Simulation summary

r2SCAN+rVV10 predicts that initially bare Si0.5Ge0.5(100), with buckled dimers (p(2×2)), after adsorbing 3.3 Br per nm² (1.23 nm² cell) (remark: one random arrangement of the alloy; this method missed its lab check on level shifts) has a valence-band maximum (VBM) of the upper half-slab on the absolute vacuum scale of -5.78 eV and an E_CBM − E_vac for the slab's top half of -5.21 eV.

r2SCAN on HSE06 geometries gives Ag at the Ga position in indium gallium zinc oxide InGaZnO4 in P2/m, monoclinic (Ga and Zn ordered in rows, charge -1, spin 1/2, about Cs symmetry, nucleus: Zn with 5 O at 2.00 to 2.13 Å, 3.12 Å from the atom with the most spin, mean of 2 alike) (remark: the isotropic part lacks core polarization) an isotropic part of the zinc-67 hyperfine coupling of -5.51 MHz and an axial hyperfine parameter b(⁶⁷Zn) (where A∥ = a + 2b) of 0.17 MHz.